DFT results

r²SCAN gives SrCaCu (space group Cmcm) an ε′(633 nm) of -8.9 and an ε″(633 nm) of 7.1.
r²SCAN gives ZrNi$_{4}$Al$_{8}$ (space group I4/mmm) an ε′(633 nm) of -1.8 and an ε″(633 nm) of 18.
r2SCAN+rVV10 gives CaHfBi$_{2}$ (space group R3m) an ε′(633 nm) of 6.2 and an ε″(633 nm) of 9.0.
r²SCAN gives PdZnIn (space group Cmcm) an ε′(633 nm) of -4.8 and an ε″(633 nm) of 17.
r²SCAN predicts that Nb$_{8}$Mo (space group I4/mmm) has an ε′(633 nm) of -2.4 and an ε″(633 nm) of 22.
r²SCAN predicts that EuPaP$_{2}$ (space group R$\bar{3}$m) has an ε′(633 nm) of 12 and an ε″(633 nm) of 8.1.
r²SCAN predicts that Ag3Sb (space group Pmmn) has an ε′(633 nm) of 2.0 and an ε″(633 nm) of 28.
r²SCAN gives Ca$_{2}$Ir$_{3}$CuSi$_{4}$ (space group P$\bar{4}$m2) an ε′(633 nm) of -14 and an ε″(633 nm) of 11.
r²SCAN predicts that HfNb$_{3}$C$_{2}$As$_{2}$ (space group P3m1) has an ε′(633 nm) of -0.33 and an ε″(633 nm) of 23.
r²SCAN gives CuZnP (space group P3m1) an ε′(633 nm) of 16 and an ε″(633 nm) of 13.
r²SCAN predicts that La$_{2}$Au$_{3}$Si$_{3}$ (space group Pmmn) has an ε′(633 nm) of 4.6 and an ε″(633 nm) of 18.
r²SCAN gives Ag$_{8}$In$_{2}$Ga$_{3}$ (space group P2/m) an ε′(633 nm) of -20 and an ε″(633 nm) of 18.
r2SCAN+rVV10 predicts that La3AgN (space group Cmcm, No. 63) has an ε′(633 nm) of -5.9 and an ε″(633 nm) of 11.
r²SCAN predicts that Sc$_{5}$RhCu$_{4}$ (space group P4/mmm) has an ε′(633 nm) of -3.3 and an ε″(633 nm) of 7.4.
r²SCAN gives Ba4MgZn (space group P4/mmm) an ε′(633 nm) of -4.7 and an ε″(633 nm) of 7.4.
r²SCAN predicts that FeCoAl$_{12}$ (space group Amm2) has an ε′(633 nm) of -5.0 and an ε″(633 nm) of 41.